First-principles data

Compound & Symmetry & Functional & Magnetic moment [μB per atom] \\
\hline
pyrochlore scandium digermanate & - & DFT-r2SCAN & 0.00 \\
orthorhombic KAuS & Cmcm & r²SCAN+rVV10 & 0.00 \\
rhombohedral ordered Cs$_{0.5}$K$_{0.5}$SiH$_{3}$ & R$\bar{3}$m & DFT-r2SCAN & 0.00 \\
Pd3Tl & Pm-3m & r²SCAN+rVV10 & 0.00 \\
tetragonal BiAsO$_{4}$ (bismuth(III) arsenate) & I4$_{1}$/amd & DFT-r2SCAN & 0.00 \\
monoclinic Hf$_{2}$N$_{2}$Po & P2$_{1}$/m & r²SCAN+rVV10 & 0.00 \\
trigonal MgAl$_{4}$As$_{4}$ & P$\bar{3}$m1 & DFT-r2SCAN & 0.00 \\
hexagonal HfRe$_{2}$ & P6$_{3}$/mmc & DFT-PBE & 0.00 \\